{"compound": "monoclinic ZrO2", "space_group": "P21/c", "system": "Cl on O's site next to F on O's site, charge -1, spin 1/2, on the O site with 3 Zr at a mean 2.09 Å and the O site with 3 Zr at a mean 2.09 Å, about C1 symmetry, nucleus: Zr with 6 O at 2.09 to 2.37 Å and 1 Cl at 2.49 Å, with the most spin", "method": "PBEsol on HSE06 geometries", "remark": "not checked against measurements; this charge is never the stable one", "e²qQ/h (⁹¹Zr) [MHz]": -17.5}
{"compound": "ZrSiO4", "space_group": "I41/amd", "system": "F on O's site next to a vacancy of Zr, charge 0, spin 1/2, about C1 symmetry, nucleus: Zr with 8 O at 1.98 to 2.41 Å, 2.41 Å from the atom with the most spin", "method": "r²SCAN on HSE06 geometries", "remark": "this charge is never the stable one", "e²qQ/h (⁹¹Zr) [MHz]": -46.1, "net unpaired spin inside the atomic Voronoi polyhedron [electrons]": -0.009}
{"compound": "ordered Hf0.5Zr0.5O2", "space_group": "Pc", "system": "tantalum–lanthanum defect pair (Ta(Hf)–La(Zr)), polar orthorhombic phase, Hf and Zr in alternate (001) planes, charge +1, spin 1/2, about C1 symmetry, nucleus: Zr with 7 O at 2.02 to 2.27 Å, 2.12 Å from the atom with the most spin", "method": "HSE06", "remark": "a lower, rearranged state exists", "e²qQ/h (⁹¹Zr) [MHz]": 40.1, "EFG asymmetry parameter η": 0.76, "net unpaired spin inside the atomic Voronoi polyhedron [electrons]": -0.013, "integrated s spin density inside the atomic PAW sphere [electrons]": -0.003, "d-projected spin magnetization within the atom's PAW sphere [electrons]": -0.010}
{"compound": "wurtzite AlN", "space_group": "P63mc", "system": "zirconium–germanium defect pair (Zr(Al)–Ge(Al)), charge +1, spin 1/2, about Cs symmetry, nucleus: Zr with 5 N at 2.04 to 2.71 Å, part of the defect and with the most spin", "method": "PBEsol on HSE06 geometries", "remark": "not checked against measurements; this charge is never the stable one", "e²qQ/h (⁹¹Zr) [MHz]": -28.4}
{"compound": "quartz (SiO2)", "space_group": "P3221", "system": "potassium–zirconium defect pair (K(i)–Zr(Si)), charge 0, spin 1/2, about C1 symmetry, nucleus: Zr with 4 O at 1.98 to 2.03 Å, part of the defect and with the most spin", "method": "HSE06", "remark": "not checked against measurements; this charge is never the stable one", "e²qQ/h (⁹¹Zr) [MHz]": -63.8, "EFG asymmetry parameter η": 0.71}
{"compound": "α-Al2O3", "space_group": "R-3c", "system": "Ge on Al's site next to Zr on Al's site, charge -1, spin 1/2, about C3 symmetry, nucleus: Zr with 6 O at 2.01 to 2.18 Å, part of the defect, 2.68 Å from the atom with the most spin", "method": "HSE06", "e²qQ/h (⁹¹Zr) [MHz]": -10.1, "EFG asymmetry parameter η": 0.00, "net unpaired spin inside the atomic Voronoi polyhedron [electrons]": 0.191, "integrated s spin density inside the atomic PAW sphere [electrons]": 0.023, "net p-electron spin within the atom's projector augmented-wave sphere [electrons]": 0.002, "d-projected spin magnetization within the atom's PAW sphere [electrons]": 0.139}